Simulation summary

* Na3Sn (I4/mmm, #139), (100) surface plane, 9.6 Å thick film: PBEsol surface energy γ 0.4 J/m^2
* wurtzite copper hydride, (10-10) surface plane, 4.9 Å thick film: PBEsol electron work function 4.2 eV
* ordered W0.5Mo0.5 (Cmmm, #65), (100) surface plane, 7.9 Å thick film: PBEsol electron work function 4.2 eV
* Ta2AsP (Imm2): r2SCAN formation enthalpy -0.8 eV atom⁻¹
* GeSi5 (P2/m, #10), N replacing Ge, 1 out of 4: MACE-MPA-0 (machine-learned potential) ΔE_sub 1.1 eV
* InGaSSe, Mg replacing In in a sheet, 1 out of 9: BLYP+D3 (remark: doubtful: it includes the strain energy of another functional's geometry) ΔE_sub -0.7 eV
* alpha-lithium aluminate, (11-20) surface plane, 5.7 Å thick film: PBEsol ionisation energy 6.0 eV
* As2S3 (arsenic trisulfide) (P21/c, #14): SevenNet-0+D3(BJ) (machine-learned potential) formation enthalpy -0.2 eV atom⁻¹; vs observed: formation enthalpy = -88.7 kJ/mol (orpiment, single crystal, 298 K)
* TiPBr (P3m1), sheet, 2 layers: HSE06 calculated direct gap Eg,dir 1.606 eV
* BAlN2 (Pmn21): PBEsol mass density 3.415 g cm⁻³, mean nearest-neighbour (NN) spacing 1.636 angstrom, unit-cell edge length a 2.821 angstrom, unit-cell parameter b 5.044 angstrom, lattice constant c 4.498 angstrom, average distance from B to its 4 nearest neighbors 1.636 angstrom
* TaV4 (C2/m, #12), (110) surface plane, 4.1 Å thick film: PET-OMAD-S (machine-learned potential) surface energy γ 2.6 J/m^2
* 3C-silicon carbide (F-43m, #216): PBEsol unit-cell edge length a 4.367 angstrom; vs observed: a = 4.348 Å (β (sphalerite), 298 K)
* BAlAsBi (R3m), (11-20) surface, 7.9 Å film: PBEsol electron affinity 4.3 eV
* ordered InSe0.5S0.5 (P3m1, #156): HSE06@PBE calculated bandgap 1.1 eV
* NbWAl6 (Cmmm), Sn substituting for Al (site 1 of 3), 1 in 24: PBE+rVV10L (remark: doubtful) N(E) within ~0.4 eV of EF 0.387 states/eV per atom
* ordered BiI0.75Br0.25 (Cm, #8), Pb replacing Bi (site 3 of 4), 1 out of 12: B3LYP (remark: doubtful) calculated widest gap in the density of states around EF 0.856 eV
* ordered W0.75Mo0.25O3 (P4, #75), vanadium replacing W (site 3 of 3), 1 out of 6: PBE unit-cell edge length a 5.319 angstrom, lattice constant c 8.109 angstrom, average distance from the impurity site to the 5 nearest atoms 1.847 angstrom, volume change per atom 1.126 %
* greenockite (cadmium sulfide), As replacing S, 1 out of 18: PBE unit-cell edge length a 4.201 angstrom, lattice constant c 6.899 angstrom, average distance from the impurity site to the 4 nearest atoms 2.632 angstrom, volume change per atom 0.741 %
* Ge2SiC (P3m1, #156): PBEsol N(E) within ~0.4 eV of EF 0.185 states/eV per atom
* Ta2TiC3 (Immm, #71), (001) surface plane, 18.7 Å thick film: r2SCAN N(E) within ~0.2 eV of EF 0.302 states/eV per atom
* ordered Si0.5Ge0.5 (Pmma, #51), (100) surface plane, 9.9-Å-thick slab passivated with hydrogen: PBE γ (relative to bulk and molecular H2) 0.231 J/m^2
* L21 MnAu2Al, neutral vacant Mn site, 32-atom host supercell: PBE N(E) within ~0.4 eV of EF 0.425 states/eV per atom, DOS spin polarization near EF -28.78 %, total spin moment per cell 27.31 Bohr magnetons, maximum local spin moment 3.797 Bohr magnetons
* Cu2GaAlO4 (P-3m1, #164), neutral vacant Ga site, 32-atom supercell, elemental reference states: PBEsol formation energy 6.8 eV
* NbMo2 (P-3m1), Sn substituting for Nb, under +2.4% of biaxial strain in the (0001) plane ({111} on the underlying cubic axes), 25% Sn: LDA (VWN) N(E) within ~0.4 eV of EF 0.632 states/eV per atom